First-principles data

Mn$_3$Fe$_3$SiP$_2$ (space group No. 174) by DFT (r2SCAN) -> average volume per atom 11.6 Å³/atom
CsAgFeF$_6$ (space group No. 15) by r²SCAN+U -> largest altermagnetic band splitting 0.18 eV, avg. altermagnetic splitting ΔE$_{avg}$ 0.050 eV, altermagnetic (AM) stabilisation energy ΔE = min(E$_{non}$-AM) − min(E$_{AM}$) 43.9 meV per magnetic atom